DFT results

- HfV3CN3 in Amm2: r²SCAN+SOC mean density of states in a window of roughly ±0.2 eV centred on E_F 0.524 states/eV per atom
- SrAgZn2In in Imm2: r²SCAN mean density of states in a window of roughly ±0.2 eV centred on E_F 0.489 states/eV per atom, direction-averaged Drude plasma frequency 5.873 eV, direction-averaged ρλ 12.00 10⁻¹⁶ Ω m²
- LaAgMgGa4 in P4/mmm: LDA (VWN) mean density of states in a window of roughly ±0.2 eV centred on E_F 0.463 states/eV per atom
- Sn2PtS3Te3 in P3m1: r²SCAN-L mean density of states in a window of roughly ±0.2 eV centred on E_F 0.216 states/eV per atom
- YNiHgGe2 in I-4m2, +1.5% biaxial strain in the (001) plane: HISS mean density of states in a window of roughly ±0.2 eV centred on E_F 0.180 states/eV per atom, strain energy 4.445 meV atom⁻¹, avg. in-plane stress (+ = tension) 2.400 GPa
- TaW5 in Cmmm, at 6 GPa: PBEsol mean density of states in a window of roughly ±0.2 eV centred on E_F 0.377 states/eV per atom
- HfZrTi2N4 in Cmmm: optB88-vdW mean density of states in a window of roughly ±0.2 eV centred on E_F 0.437 states/eV per atom
- Z phase (NbCrN), -1% uniaxial strain along [001]: PBEsol mean density of states in a window of roughly ±0.2 eV centred on E_F 0.382 states/eV per atom, strain energy 1.819 meV atom⁻¹, uniaxial stress σ (positive in tension) -5.132 GPa